DFT results

[r²SCAN+rVV10] GaMoTe2 in P-1: mean atomic volume = 33.4 Å³/atom
[r²SCAN+rVV10] Y2PtP2S in Cm: volumetric mass density = 6.50 g/cm3, decomposition energy (negative if stable) = 254 meV atom⁻¹, cohesive energy per atom = 5.65 eV/atom, density of states at the Fermi level = 0.20 per eV per atom
[r2SCAN meta-GGA] BaTiO in P4/nmm: mean atomic volume = 20.9 Å³/atom
[r2SCAN meta-GGA] Sr3Nb4O12 in Im-3: shear modulus μ = 106 GPa, Young's modulus (Y) = 266 GPa
[r2SCAN meta-GGA] Co2Rh in I4/mmm, (110) surface plane: work function φ = 4.92 eV
[r2SCAN meta-GGA] Li2B4O7 in I41cd: E_f = -2.59 eV/atom; vs measured: formation enthalpy -804 kcal/mol (298 K)
[r²SCAN+rVV10] Ge5OSe4 in P21/c: volumetric mass density = 5.15 g/cm3, decomposition energy (negative if stable) = 72 meV atom⁻¹, cohesive energy per atom = 3.80 eV/atom
[r2SCAN meta-GGA] Co6NiPd in Fm-3m: mean atomic volume = 11.4 Å³/atom
[r2SCAN meta-GGA] Mg3ZnO4 in I4/mmm, (001) surface plane: surface energy γ = 1.02 J/m2
[r2SCAN meta-GGA] AlGe in Pmma: E_f = 0.03 eV/atom
[r²SCAN+rVV10] Sc2SbTe5 in I4/mmm: magnetic moment per atom = 0.00 μB per atom
[r²SCAN+U] MgMnO2 in I4_1/amd: largest site-resolved magnetic moment = 4.19 μB, magnetization = 0.00 T, energy of the lowest non-ferromagnetic order relative to the ferromagnetic state = -58.6 meV per magnetic atom